Computed values

When CsLiMgS2 (#12) is calculated with evGW0@r²SCAN, the computed smallest direct gap is 5.288 eV. We ran GGA-PBEsol on NaRhS2 (#166) and found that its formation energy is -0.8 eV/atom. When ordered Mg0.2Hg0.4Zn0.4Te (#119) is calculated with HSE, the computed smallest direct gap is 1.122 eV. We ran r²SCAN on LaAgAlSi2 (#107) and found that its volume is 20 Å³/atom. We ran r²SCAN on ZrHf2Ru3 (P4/mmm) (on the lattice of ZrTi2Ru3) and found that its mean distance to the nearest neighbour is 2.710 Å and its mean distance from the Hf site to its 8 nearest neighbours is 2.709 Å. When MgTe (#129) is calculated with HSE06+D3, the lattice constant a is 4.734 Å, the density is 4.037 g/cm³ and the mean distance to the nearest neighbour is 2.820 Å. Measurements on MgTe (wurtzite, P63mc) find a density of 3.85 g/cm³. When SbNO (#9) is calculated with GGA-PBEsol, the mean electronic relative permittivity is 4.372 and the long-wavelength refractive index (mean over directions) is 2.091. When MgZr2Ti (#123) is calculated with GGA-PBEsol, the formation energy is 0.0 eV/atom.